Relaxed structures from a DFT study of these cases:
- a 2-atom Co cluster on α-cristobalite SiO2(101) with 4.9 single silanols per nm²
- a single Co adatom on α-cristobalite SiO2(101) with 4.9 single silanols per nm²
- a 3-atom Co cluster on α-cristobalite SiO2(101) with 4.9 single silanols per nm²
- a 4-atom Co cluster on α-cristobalite SiO2(101) with 4.9 single silanols per nm²
- a 5-atom Co cluster on α-cristobalite SiO2(101) with 4.9 single silanols per nm²
- a 6-atom Co cluster on α-cristobalite SiO2(101) with 4.9 single silanols per nm²

They can include metastable forms and reference structures, such as a clean host or a free molecule. Learned potentials proposed many of the starting structures, and made any amorphous part.

A slab (Co6H16O64Si32, net moment 12 μB), relaxed in r2SCAN+rVV10 with the first 40 atoms held:
118
Lattice="12.8567 0 0 -2.0524 12.6918 0 0 0 26.8" pbc="T T F"
H 7.08 2.814 2
H 3.353 5.987 2
H -0.375 9.16 2
H 8.755 12.333 2
H 1.73 0.184 2.474
H 10.859 3.357 2.474
H 7.132 6.53 2.474
H 3.405 9.703 2.474
O 5.86 1.102 3.332
O 2.133 4.275 3.332
O 11.262 7.448 3.332
O 7.535 10.621 3.332
Si 6.589 2.542 3.355
Si 2.862 5.715 3.355
Si -0.866 8.888 3.355
Si 8.264 12.061 3.355
Si 2.254 0.294 3.843
O 9.267 0.518 3.774
Si 11.383 3.467 3.843
O 5.539 3.691 3.774
Si 7.656 6.64 3.843
O 1.812 6.864 3.774
Si 3.929 9.813 3.843
O 10.941 10.037 3.774
O 0 2.816 3.898
O 9.129 5.989 3.898
O 5.402 9.162 3.898
O 1.675 12.335 3.898
Si 5.232 0.017 4.345
O 2.383 1.84 4.29
Si 1.505 3.19 4.345
O 11.512 5.013 4.29
Si 10.634 6.363 4.345
O 7.785 8.186 4.29
Si 6.907 9.536 4.345
O 4.058 11.359 4.29
O 7.806 2.578 4.414
O 4.078 5.75 4.414
O 0.351 8.923 4.414
O 9.48 12.096 4.414
Si 9.097 1.721 4.838
Si 10.782 11.236 4.848
O 10.41 2.665 4.871
Si 5.382 4.895 4.85
O 6.683 5.85 4.865
Si 1.648 8.066 4.852
O 2.955 9.017 4.861
O -0.778 12.201 4.865
O 5.311 0.688 5.808
O 10.685 7.046 5.795
O 6.984 10.154 5.836
O 1.419 3.729 5.878
O 8.813 1.145 6.319
O 1.449 7.497 6.347
O 10.633 10.626 6.336
O 5.223 4.335 6.359
O 1.914 11.643 7.191
Si 4.724 0.375 7.269
O 9.476 5.289 7.281
Si 10.15 6.766 7.282
O 5.631 8.454 7.29
Si 6.404 9.871 7.311
Si 0.972 3.616 7.439
O 3.681 1.534 7.678
O 0.186 2.223 7.723
O 9.036 7.88 7.654
O 5.374 11.056 7.678
O 10.926 0.599 7.752
Si 9.455 1.27 7.789
O 0.014 4.839 7.844
Si 2.053 7.686 7.839
Si -1.653 10.811 7.84
Si 5.826 4.503 7.854
O 3.513 6.994 7.915
O 7.329 3.927 7.955
O -0.163 10.225 8.015
O 9.648 2.81 8.25
O 2.254 9.252 8.206
O -1.567 12.38 8.221
O 2.327 3.665 8.323
Si 8.869 4.219 8.324
O 5.889 6.043 8.338
O 11.358 6.91 8.318
Si 5.012 7.402 8.346
Si 1.377 10.6 8.313
O 5.916 0.399 8.361
Si 12.362 0.949 8.408
O 7.58 9.881 8.425
Si 3.562 2.738 8.746
O 8.512 0.482 8.844
O 4.892 3.638 8.845
Si 8.913 9.032 8.787
O 10.194 10.021 8.824
Si 5.151 12.212 8.784
Si -0.248 6.05 8.919
O 1.069 7.004 8.903
O 5.091 8.141 9.796
O 1.53 11.308 9.776
O 9.116 4.768 9.852
O 12.047 1.109 10.028
H 8.757 5.627 10.107
O 3.37 2.042 10.237
O 8.743 8.321 10.238
H 2.401 11.242 10.19
O 4.783 11.559 10.225
H 11.165 0.825 10.296
H 3.33 1.073 10.255
O -0.629 5.635 10.4
H 5.193 10.715 10.442
H 4.92 7.62 10.583
H 9.433 8.469 10.888
Co 10.94 4.278 11.098
Co -0.209 2.487 11.4
Co 1.998 2.887 11.497
Co 0.49 4.586 11.628
H 10.087 3.768 12.392
Co 11.615 3.509 13.13
Co 0.922 3.438 13.6

A slab (Co6H16O64Si32, net moment 12 μB), relaxed in r2SCAN+rVV10 with the first 40 atoms held:
118
Lattice="12.8567 0 0 -2.0524 12.6918 0 0 0 26.8" pbc="T T F"
H 7.08 2.814 2
H 3.353 5.987 2
H -0.375 9.16 2
H 8.755 12.333 2
H 1.73 0.184 2.474
H 10.859 3.357 2.474
H 7.132 6.53 2.474
H 3.405 9.703 2.474
O 5.86 1.102 3.332
O 2.133 4.275 3.332
O 11.262 7.448 3.332
O 7.535 10.621 3.332
Si 6.589 2.542 3.355
Si 2.862 5.715 3.355
Si -0.866 8.888 3.355
Si 8.264 12.061 3.355
Si 2.254 0.294 3.843
O 9.267 0.518 3.774
Si 11.383 3.467 3.843
O 5.539 3.691 3.774
Si 7.656 6.64 3.843
O 1.812 6.864 3.774
Si 3.929 9.813 3.843
O 10.941 10.037 3.774
O 0 2.816 3.898
O 9.129 5.989 3.898
O 5.402 9.162 3.898
O 1.675 12.335 3.898
Si 5.232 0.017 4.345
O 2.383 1.84 4.29
Si 1.505 3.19 4.345
O 11.512 5.013 4.29
Si 10.634 6.363 4.345
O 7.785 8.186 4.29
Si 6.907 9.536 4.345
O 4.058 11.359 4.29
O 7.806 2.578 4.414
O 4.078 5.75 4.414
O 0.351 8.923 4.414
O 9.48 12.096 4.414
Si 9.103 1.712 4.84
Si 5.377 4.893 4.83
O 10.402 2.675 4.863
O 6.68 5.846 4.865
Si 1.66 8.065 4.859
O 2.952 9.031 4.861
Si 10.779 11.237 4.856
O -0.776 12.196 4.863
O 5.254 0.687 5.817
O 1.488 3.84 5.838
O 10.612 6.971 5.841
O 6.91 10.236 5.789
O 8.922 1.037 6.294
O 5.169 4.262 6.295
O 1.583 7.474 6.366
O 10.611 10.652 6.354
Si 4.693 0.447 7.307
Si 0.939 3.634 7.346
Si 6.392 10.061 7.297
O 1.888 11.716 7.315
O 0.164 2.22 7.379
Si 10.108 6.852 7.37
O 5.697 8.609 7.412
O 9.376 5.437 7.608
O 3.653 1.621 7.717
Si 5.863 4.505 7.732
O 9.093 8.055 7.712
O 5.33 11.215 7.675
Si 9.541 1.293 7.764
O 7.308 3.801 7.78
O -0.042 4.829 7.823
O 10.988 0.604 7.945
Si 2.163 7.719 7.869
Si -1.651 10.857 7.851
O 9.75 2.877 7.956
O 6.03 6.08 8.001
O -0.18 10.212 7.977
O 3.644 7.114 8.112
O 2.253 9.291 8.2
O -1.502 12.429 8.202
Si 8.799 4.123 8.329
O 11.405 6.984 8.327
O 7.665 10.215 8.265
O 5.902 0.533 8.373
Si 12.487 1.054 8.356
O 2.18 3.646 8.393
Si 5.206 7.414 8.372
Si 1.335 10.608 8.364
O 8.508 0.662 8.84
Si 3.521 2.844 8.752
O 4.838 3.791 8.773
Si -0.207 6.096 8.826
Si 8.854 9.251 8.79
Si 5.164 12.379 8.788
O 1.149 6.959 8.868
O 10.211 10.13 8.899
O -0.252 1.664 9.86
O 5.565 7.832 9.93
O 1.38 11.179 9.878
O 8.757 4.2 9.95
H 6.451 8.254 10.051
O 8.273 8.709 10.196
O 4.915 11.677 10.228
O 3.56 2.402 10.336
H 2.235 11.226 10.316
H 9.252 4.976 10.445
O -0.617 5.682 10.367
H 12.29 1.132 10.594
H 8.681 7.923 10.686
H 2.739 2.225 10.805
H 0.098 5.367 10.938
H 5.282 12.084 11.015
Co 4.863 4.02 11.068
Co 7.128 4.472 11.169
Co 5.699 6.238 11.243
Co 10.271 6.349 11.452
Co 3.661 5.604 12.126
Co 8.103 6.279 12.062

A slab (Co6H16O64Si32, net moment 10 μB), relaxed in PBEsol with the first 40 atoms held:
118
Lattice="12.8567 0 0 -2.0524 12.6918 0 0 0 26.8" pbc="T T F"
H 7.08 2.814 2
H 3.353 5.987 2
H -0.375 9.16 2
H 8.755 12.333 2
H 1.73 0.184 2.474
H 10.859 3.357 2.474
H 7.132 6.53 2.474
H 3.405 9.703 2.474
O 5.86 1.102 3.332
O 2.133 4.275 3.332
O 11.262 7.448 3.332
O 7.535 10.621 3.332
Si 6.589 2.542 3.355
Si 2.862 5.715 3.355
Si -0.866 8.888 3.355
Si 8.264 12.061 3.355
Si 2.254 0.294 3.843
O 9.267 0.518 3.774
Si 11.383 3.467 3.843
O 5.539 3.691 3.774
Si 7.656 6.64 3.843
O 1.812 6.864 3.774
Si 3.929 9.813 3.843
O 10.941 10.037 3.774
O 0 2.816 3.898
O 9.129 5.989 3.898
O 5.402 9.162 3.898
O 1.675 12.335 3.898
Si 5.232 0.017 4.345
O 2.383 1.84 4.29
Si 1.505 3.19 4.345
O 11.512 5.013 4.29
Si 10.634 6.363 4.345
O 7.785 8.186 4.29
Si 6.907 9.536 4.345
O 4.058 11.359 4.29
O 7.806 2.578 4.414
O 4.078 5.75 4.414
O 0.351 8.923 4.414
O 9.48 12.096 4.414
Si 5.382 4.891 4.842
Si 9.105 1.715 4.859
O 10.413 2.673 4.881
O 6.684 5.852 4.881
Si 1.661 8.063 4.872
O 2.957 9.032 4.878
Si 10.782 11.235 4.875
O -0.769 12.196 4.88
O 5.232 0.678 5.832
O 1.531 3.81 5.849
O 10.612 6.983 5.847
O 6.903 10.23 5.801
O 8.892 1.103 6.346
O 5.181 4.249 6.313
O 1.572 7.476 6.389
O 10.616 10.684 6.399
Si 4.623 0.452 7.312
Si 0.894 3.618 7.325
Si 6.323 10.078 7.293
O 1.792 11.727 7.33
O 0.098 2.207 7.364
Si 10.069 6.831 7.372
O 5.565 8.652 7.418
O 9.315 5.414 7.538
O 5.277 11.262 7.636
O 3.593 1.657 7.702
O -0.091 4.849 7.676
O 9.04 8.045 7.71
Si 5.827 4.548 7.771
Si 9.451 1.338 7.855
O 7.254 3.829 7.934
Si 2.077 7.72 7.927
Si -1.725 10.887 7.938
O 10.898 0.628 8.039
O 5.979 6.137 7.989
O 9.663 2.902 8.172
O 3.563 7.124 8.244
O -0.252 10.256 8.155
O 2.172 9.298 8.261
O 7.57 10.203 8.31
O -1.595 12.458 8.333
O 5.802 0.544 8.419
Si 12.401 1.103 8.413
O 11.329 6.956 8.387
Si 5.137 7.45 8.409
Si 1.291 10.646 8.448
O 2.071 3.629 8.458
Si 8.752 4.216 8.486
Si 3.45 2.856 8.773
O 4.718 3.894 8.794
Si -0.279 6.008 8.815
Si 8.77 9.22 8.806
Si 5.064 12.376 8.805
O 8.419 0.643 8.905
O 1.05 6.939 8.902
O 10.11 10.129 8.952
O 12.529 1.813 9.888
O 1.469 11.257 9.946
O 5.582 7.858 9.961
H 6.533 8.238 10.036
O 8.821 4.511 10.063
O 8.135 8.65 10.198
O 4.674 11.702 10.241
O -0.626 5.364 10.265
H 2.389 11.334 10.27
O 3.594 2.453 10.357
H -0.433 4.421 10.4
H 12.131 1.342 10.636
H 8.494 7.807 10.698
H 5.343 11.191 10.723
H 2.979 1.862 10.821
Co 5.179 4.03 10.845
Co 9.031 5.966 11.235
Co 7.272 4.546 11.26
Co 5.845 6.358 11.28
H 9.031 7.007 12.442
Co 7.5 6.27 12.733
Co 5.612 4.825 12.813

A slab (Co6H16O64Si32, net moment 12 μB), relaxed in rev-vdW-DF2 with the first 40 atoms held:
118
Lattice="12.8567 0 0 -2.0524 12.6918 0 0 0 26.8" pbc="T T F"
H 7.08 2.814 2
H 3.353 5.987 2
H -0.375 9.16 2
H 8.755 12.333 2
H 1.73 0.184 2.474
H 10.859 3.357 2.474
H 7.132 6.53 2.474
H 3.405 9.703 2.474
O 5.86 1.102 3.332
O 2.133 4.275 3.332
O 11.262 7.448 3.332
O 7.535 10.621 3.332
Si 6.589 2.542 3.355
Si 2.862 5.715 3.355
Si -0.866 8.888 3.355
Si 8.264 12.061 3.355
Si 2.254 0.294 3.843
O 9.267 0.518 3.774
Si 11.383 3.467 3.843
O 5.539 3.691 3.774
Si 7.656 6.64 3.843
O 1.812 6.864 3.774
Si 3.929 9.813 3.843
O 10.941 10.037 3.774
O 0 2.816 3.898
O 9.129 5.989 3.898
O 5.402 9.162 3.898
O 1.675 12.335 3.898
Si 5.232 0.017 4.345
O 2.383 1.84 4.29
Si 1.505 3.19 4.345
O 11.512 5.013 4.29
Si 10.634 6.363 4.345
O 7.785 8.186 4.29
Si 6.907 9.536 4.345
O 4.058 11.359 4.29
O 7.806 2.578 4.414
O 4.078 5.75 4.414
O 0.351 8.923 4.414
O 9.48 12.096 4.414
Si 9.104 1.714 4.865
O 10.416 2.673 4.892
Si 5.377 4.884 4.862
O 6.685 5.847 4.891
Si 1.656 8.062 4.876
O 2.962 9.026 4.889
Si 10.779 11.232 4.878
O -0.768 12.194 4.891
O 5.254 0.675 5.831
O 1.531 3.819 5.847
O 10.637 7.031 5.831
O 6.917 10.236 5.806
O 5.17 4.241 6.343
O 8.877 1.112 6.358
O 1.514 7.478 6.392
O 10.578 10.657 6.389
Si 4.614 0.448 7.3
Si 0.915 3.609 7.332
O 9.297 5.349 7.329
Si 10.032 6.803 7.32
O 5.526 8.598 7.315
Si 6.296 10.033 7.282
O 1.79 11.709 7.308
O 0.134 2.181 7.373
O 3.581 1.661 7.642
O 5.252 11.22 7.642
O -0.104 4.827 7.667
O 8.975 7.976 7.705
Si 5.77 4.513 7.833
Si 9.448 1.312 7.87
Si 2.03 7.703 7.93
Si -1.744 10.837 7.925
O 10.909 0.617 8.016
O 7.225 3.825 8.018
O 5.938 6.107 8.051
O -0.262 10.2 8.096
O 9.652 2.884 8.223
O 3.511 7.071 8.189
O 2.165 9.28 8.29
O 7.515 10.107 8.345
O -1.599 12.407 8.333
O 5.79 0.524 8.421
Si 12.419 1.072 8.414
O 2.105 3.661 8.448
Si 8.757 4.229 8.379
O 11.239 6.867 8.406
Si 5.077 7.443 8.363
Si 1.268 10.63 8.422
Si 3.426 2.785 8.812
Si -0.324 5.972 8.815
Si 8.746 9.147 8.826
Si 5.046 12.34 8.815
O 8.418 0.597 8.908
O 4.725 3.803 8.889
O 0.989 6.93 8.909
O 10.092 10.06 8.931
O 12.535 1.764 9.897
O 8.842 4.791 9.924
O 5.426 7.971 9.901
O 1.381 11.283 9.918
H 6.384 8.243 10.048
O 8.149 8.58 10.229
O 3.382 2.164 10.313
H 9.721 5.015 10.301
O -0.727 5.307 10.252
H 2.272 11.315 10.314
O 4.655 11.667 10.252
H 2.949 1.306 10.463
H -0.172 4.595 10.611
H 12.218 1.258 10.661
H 5.305 11.127 10.731
H 8.499 7.875 10.863
Co 5.458 4.219 10.998
Co 5.429 6.595 11.437
Co 7.406 5.422 11.519
Co 8.89 6.532 12.765
Co 5.58 5.031 13.01
Co 6.817 7.003 13.186

A slab (Co6H16O64Si32, net moment 14 μB), relaxed in PBEsol with the first 40 atoms held:
118
Lattice="12.8567 0 0 -2.0524 12.6918 0 0 0 26.8" pbc="T T F"
H 7.08 2.814 2
H 3.353 5.987 2
H -0.375 9.16 2
H 8.755 12.333 2
H 1.73 0.184 2.474
H 10.859 3.357 2.474
H 7.132 6.53 2.474
H 3.405 9.703 2.474
O 5.86 1.102 3.332
O 2.133 4.275 3.332
O 11.262 7.448 3.332
O 7.535 10.621 3.332
Si 6.589 2.542 3.355
Si 2.862 5.715 3.355
Si -0.866 8.888 3.355
Si 8.264 12.061 3.355
Si 2.254 0.294 3.843
O 9.267 0.518 3.774
Si 11.383 3.467 3.843
O 5.539 3.691 3.774
Si 7.656 6.64 3.843
O 1.812 6.864 3.774
Si 3.929 9.813 3.843
O 10.941 10.037 3.774
O 0 2.816 3.898
O 9.129 5.989 3.898
O 5.402 9.162 3.898
O 1.675 12.335 3.898
Si 5.232 0.017 4.345
O 2.383 1.84 4.29
Si 1.505 3.19 4.345
O 11.512 5.013 4.29
Si 10.634 6.363 4.345
O 7.785 8.186 4.29
Si 6.907 9.536 4.345
O 4.058 11.359 4.29
O 7.806 2.578 4.414
O 4.078 5.75 4.414
O 0.351 8.923 4.414
O 9.48 12.096 4.414
Si 9.105 1.717 4.86
O 10.414 2.672 4.882
Si 5.382 4.889 4.858
O 6.685 5.849 4.882
Si 1.648 8.065 4.873
O 2.96 9.016 4.88
Si 10.78 11.239 4.864
O -0.767 12.194 4.88
O 10.643 7.035 5.82
O 6.992 10.153 5.839
O 5.255 0.624 5.854
O 1.548 3.798 5.851
O 8.878 1.14 6.358
O 5.213 4.277 6.355
O 1.421 7.53 6.392
O 10.559 10.695 6.372
Si 4.651 0.391 7.339
O 0.136 2.147 7.342
Si 0.936 3.559 7.33
O 9.324 5.329 7.292
Si 10.036 6.791 7.298
O 5.381 8.633 7.27
Si 6.322 9.958 7.293
O 1.78 11.682 7.362
O 5.373 11.236 7.572
O 3.654 1.625 7.697
O -0.089 4.769 7.663
O 8.974 7.941 7.69
Si 9.44 1.323 7.871
Si 5.766 4.587 7.853
Si 1.929 7.692 7.934
Si 11.076 10.851 7.907
O 10.9 0.637 8.004
O -0.308 10.196 8.049
O 7.23 3.938 8.086
O 5.86 6.184 8.079
O 3.407 7.038 8.071
O 9.622 2.889 8.249
Si 4.935 7.486 8.319
Si 12.408 1.077 8.412
O 2.115 3.585 8.449
Si 8.785 4.262 8.382
O 11.245 6.84 8.372
O 2.062 9.241 8.398
O -1.623 12.406 8.373
O 5.826 0.422 8.462
O 7.428 9.876 8.468
Si 1.204 10.62 8.463
Si 3.456 2.758 8.84
Si -0.359 5.908 8.791
Si 5.119 12.266 8.793
O 8.418 0.61 8.91
O 4.72 3.83 8.875
O 0.94 6.868 8.925
Si 8.783 9.055 8.878
O 10.033 10.093 8.875
O 12.501 1.814 9.871
O 9.026 4.864 9.909
O 5.19 8.042 9.863
H 5.095 9.003 10.046
O 1.351 11.22 9.967
O 4.951 11.35 10.137
H 1.159 12.162 10.119
H 9.972 5.016 10.167
O 11.997 5.193 10.182
O 3.368 2.043 10.296
H -0.444 4.341 10.409
O 8.715 8.449 10.366
H 12.436 1.258 10.662
H 8.053 7.774 10.659
Co 5.366 4.435 10.842
H 4.433 11.701 10.878
H 3.769 2.542 11.055
Co 7.463 5.156 11.254
Co 5.698 6.614 11.306
Co 6.401 3.863 12.759
Co 4.668 5.284 12.802
Co 6.728 6.007 13.22

A slab (Co6H16O64Si32, net moment 14 μB), relaxed in rev-vdW-DF2 with the first 40 atoms held:
118
Lattice="12.8567 0 0 -2.0524 12.6918 0 0 0 26.8" pbc="T T F"
H 7.08 2.814 2
H 3.353 5.987 2
H -0.375 9.16 2
H 8.755 12.333 2
H 1.73 0.184 2.474
H 10.859 3.357 2.474
H 7.132 6.53 2.474
H 3.405 9.703 2.474
O 5.86 1.102 3.332
O 2.133 4.275 3.332
O 11.262 7.448 3.332
O 7.535 10.621 3.332
Si 6.589 2.542 3.355
Si 2.862 5.715 3.355
Si -0.866 8.888 3.355
Si 8.264 12.061 3.355
Si 2.254 0.294 3.843
O 9.267 0.518 3.774
Si 11.383 3.467 3.843
O 5.539 3.691 3.774
Si 7.656 6.64 3.843
O 1.812 6.864 3.774
Si 3.929 9.813 3.843
O 10.941 10.037 3.774
O 0 2.816 3.898
O 9.129 5.989 3.898
O 5.402 9.162 3.898
O 1.675 12.335 3.898
Si 5.232 0.017 4.345
O 2.383 1.84 4.29
Si 1.505 3.19 4.345
O 11.512 5.013 4.29
Si 10.634 6.363 4.345
O 7.785 8.186 4.29
Si 6.907 9.536 4.345
O 4.058 11.359 4.29
O 7.806 2.578 4.414
O 4.078 5.75 4.414
O 0.351 8.923 4.414
O 9.48 12.096 4.414
Si 9.104 1.714 4.866
O 10.415 2.673 4.892
Si 5.38 4.886 4.864
O 6.687 5.849 4.893
Si 1.647 8.062 4.876
O 2.963 9.015 4.891
Si 10.779 11.235 4.868
O -0.766 12.194 4.891
O 5.263 0.641 5.849
O 1.544 3.814 5.848
O 10.643 7.035 5.825
O 6.98 10.169 5.839
O 8.872 1.119 6.359
O 5.201 4.26 6.358
O 1.411 7.508 6.389
O 10.55 10.665 6.369
Si 4.65 0.394 7.329
O 0.144 2.135 7.33
Si 0.924 3.564 7.325
O 9.316 5.316 7.292
Si 10.03 6.783 7.304
O 5.425 8.591 7.27
Si 6.322 9.953 7.301
O 1.813 11.661 7.345
O 5.331 11.2 7.607
O 3.617 1.606 7.678
O -0.116 4.761 7.671
O 8.958 7.931 7.699
Si 9.456 1.295 7.869
Si 5.767 4.538 7.859
Si 1.95 7.665 7.923
Si 11.103 10.818 7.894
O 10.918 0.599 7.984
O 3.428 6.994 8.029
O -0.278 10.154 8.005
O 7.234 3.88 8.08
O 5.883 6.135 8.12
O 9.652 2.867 8.239
Si 4.953 7.446 8.314
O -1.581 12.381 8.343
Si 12.431 1.044 8.392
O 2.105 3.597 8.45
Si 8.789 4.229 8.375
O 11.233 6.832 8.391
O 2.108 9.218 8.383
Si 1.231 10.59 8.439
O 5.828 0.451 8.454
O 7.444 9.899 8.469
Si 3.432 2.736 8.831
Si -0.358 5.908 8.806
Si 5.104 12.269 8.808
O 8.432 0.587 8.912
O 4.72 3.78 8.885
O 0.956 6.855 8.925
Si 8.79 9.06 8.882
O 10.066 10.071 8.883
O 12.518 1.77 9.861
O 9.001 4.831 9.911
O 5.175 7.999 9.87
O 1.35 11.187 9.951
H 5.003 8.943 10.073
H 1.119 12.117 10.118
H 9.935 4.973 10.196
O -0.828 5.211 10.219
O 4.914 11.377 10.168
O 3.311 1.98 10.27
O 8.715 8.452 10.375
H -0.353 4.413 10.51
H 12.446 1.21 10.649
H 8.043 7.793 10.662
Co 5.335 4.361 10.917
H 4.486 11.776 10.942
H 3.653 2.46 11.065
Co 7.44 5.103 11.328
Co 5.65 6.561 11.381
Co 6.384 3.783 12.848
Co 4.618 5.204 12.894
Co 6.691 5.957 13.316
